Task: estimate the r²SCAN result for GdScSi (space group I4/mmm).
Answer: averaged Gd self-IFC 91 N/m, averaged Sc self-IFC 96 N/m and averaged Si self-IFC 97 N/m

Q: What does r²SCAN give for PdF2-type MgF2?
A: The averaged Mg self-IFC is 174 N/m and the averaged F self-IFC is 128 N/m.

Task: estimate the r²SCAN result for Ti6O11(OH)2 (space group C2/m, no. 12).
Answer: averaged Ti self-IFC 393 N/m, averaged O self-IFC 252 N/m and averaged H self-IFC 256 N/m

Task: estimate the r²SCAN result for Cu2(AsO4)Cl (space group P21/m).
Answer: averaged Cu self-IFC 167 N/m, averaged As self-IFC 721 N/m, averaged O self-IFC 260 N/m and averaged Cl self-IFC 80 N/m

Task: estimate the r²SCAN result for CsCl-type ScMg.
Answer: averaged Sc self-IFC 69 N/m and averaged Mg self-IFC 69 N/m

Q: What does r²SCAN give for Zn2GaPN4 (space group I-4, no. 82)?
A: The averaged Zn self-IFC is 167 N/m, the averaged Ga self-IFC is 314 N/m, the averaged P self-IFC is 689 N/m and the averaged N self-IFC is 358 N/m.

Q: What does r²SCAN give for SrV2O6 (space group C2/c, no. 15)?
A: The averaged Sr self-IFC is 113 N/m, the averaged V self-IFC is 788 N/m and the averaged O self-IFC is 255 N/m.

Q: What does r²SCAN give for AgBSe2 (space group I-42d, no. 122)?
A: The averaged Ag self-IFC is 50 N/m, the averaged B self-IFC is 171 N/m and the averaged Se self-IFC is 172 N/m.

Task: estimate the r²SCAN result for AgAsO4 (space group C2/c).
Answer: averaged Ag self-IFC 403 N/m, averaged As self-IFC 687 N/m and averaged O self-IFC 265 N/m

Task: estimate the r2SCAN+rVV10 result for SrCd2Sb2 (space group P-3m1, no. 164).
Answer: averaged Sr self-IFC 56 N/m, averaged Cd self-IFC 60 N/m and averaged Sb self-IFC 97 N/m

Q: What does r²SCAN give for Cu3GeO2(PO4)2 (space group P21/m)?
A: The averaged Cu self-IFC is 201 N/m, the averaged Ge self-IFC is 580 N/m, the averaged P self-IFC is 973 N/m and the averaged O self-IFC is 338 N/m.

Q: What does r²SCAN give for Sr6ScAl(BO3)6 (space group R-3)?
A: The averaged Sr self-IFC is 123 N/m, the averaged Sc self-IFC is 243 N/m, the averaged Al self-IFC is 306 N/m, the averaged B self-IFC is 620 N/m and the averaged O self-IFC is 311 N/m.

Task: estimate the r²SCAN result for post-perovskite CaIrO3.
Answer: averaged Ca self-IFC 122 N/m, averaged Ir self-IFC 572 N/m and averaged O self-IFC 208 N/m

Task: estimate the r²SCAN result for ScNbO4 (space group Pnc2, no. 30).
Answer: averaged Sc self-IFC 226 N/m, averaged Nb self-IFC 509 N/m and averaged O self-IFC 215 N/m

Task: estimate the r²SCAN result for Sr2CeO4 (space group Pbam, no. 55).
Answer: averaged Sr self-IFC 128 N/m, averaged Ce self-IFC 304 N/m and averaged O self-IFC 116 N/m

Q: What does r²SCAN give for CaAlH5 (space group P21/c)?
A: The averaged Ca self-IFC is 89 N/m, the averaged Al self-IFC is 245 N/m and the averaged H self-IFC is 76 N/m.